{"formula": "extra carbon atom in an interstitial position near the SiO2/SiC(1-100) boundary (4H polytype)", "case": "1.1 Å into the amorphous SiO2 from interface 1, bonded to 1 C + 1 O at charge +2, bonded to 1 O + 2 Si at charge -2", "xc": "TASK", "remark": "one site in one model; the same calculation in HSE06 missed its lab check", "thermodynamic charge-state transition energy (+1/0) measured from the valence band top of 4H-SiC [eV]": 1.02}